First-principles data

According to sX-LDA, the (100) face of tetragonal RbKMgH4 (space group I4mm, tetragonal) (4.1 Å film) has an ionization energy of 4.07 eV.
According to r2SCAN, the (100) face of tetragonal RhCoP (space group P4/nmm, tetragonal) (14.0 Å film) has a WF of 4.96 eV.
At the HSE06 level, the (10-10) surface of Be2Re (space group P63/mmc) (7.5 Å film) shows a WF of 4.64 eV.
At the PET-OMAD-S (machine-learned potential) level, TiIn3 (space group I4/mmm) shows a G_VRH of 43.99 GPa, a VRH Young's modulus of 112.0 GPa, a single-crystal elastic constant C11 of 133.4 GPa, a single-crystal elastic constant C12 of 80.51 GPa, a single-crystal elastic constant C13 of 41.70 GPa and a single-crystal elastic constant C33 of 147.0 GPa.
At the r2SCAN level, the (010) face of monoclinic InGa3N2As2 (space group Cm, monoclinic) (7.2 Å film) shows a surface energy of -0.09 J m⁻².
At the r2SCAN level, a thin (110)-oriented layer of IrPtGe4 (about 8 Å thick) shows a WF of 4.89 eV.
At the WC level, a two-dimensional crystal of monoclinic WSTe (space group Pm, monoclinic) (2 layers) shows an electron effective mass of 0.44 m0.
At the PBEsol level, tetragonal Ru2CoNi3Al6 (space group P4mm, tetragonal) shows a density of states N(E) averaged over approximately EF ± 0.4 eV of 0.450 states/eV per atom.
According to r²SCAN-L, the (100) face of monoclinic PdTe5 (space group P2/m, monoclinic) (20.3 Å film) has a WF of 4.85 eV.
At the r2SCAN level, a neutral N interstitial in Ca4MgSn3 (space group C2/c) (32-atom cell) shows a density of states N(E) averaged over approximately EF ± 0.4 eV of 0.541 states/eV per atom.
According to BLYP, the Sr_Ba defect in rhombohedral BaSi2 (space group R-3m, rhombohedral) (1 in 8) (remark: doubtful: it includes the strain energy of another functional's geometry) has a substitutional energy of -0.12 eV.
At the BEEF-vdW level, tetragonal ordered PtSe0.5S0.5 (space group P4/mmm, tetragonal) shows a bulk elastic modulus of 123 GPa.